Simulation summary

| crystal | case | method | remark | result |
|---|---|---|---|---|
| Zn atom inserted into amorphous Ni$_{50}$Ta$_{50}$ | relaxed from the largest voids, mean over sites | PBEsol on r²SCAN geometries | the same calculation in r2SCAN missed its lab check; a learned potential made the glass; single hops understate the barrier to diffusion | lowest hopping barrier (single jump) 1.19 eV |
| B atom inserted into amorphous Ru$_{80}$P$_{20}$ | relaxed from the largest voids, mean over sites | PBEsol on r²SCAN geometries | the same calculation in r2SCAN missed its lab check; a learned potential made the glass; some hops end in hardly any well; single hops understate the barrier to diffusion | lowest hopping barrier (single jump) 1.04 eV |
| Ge atom inserted into amorphous Hf$_{41}$Si$_{11}$N$_{48}$ | relaxed from the largest voids, mean over sites | DFT (r2SCAN) | this method missed its lab check; a learned potential made the glass; single hops understate the barrier to diffusion | lowest hopping barrier (single jump) 0.95 eV; solution energy at the saddle point of the lowest-barrier hop, relative to bulk Ge 1.87 eV |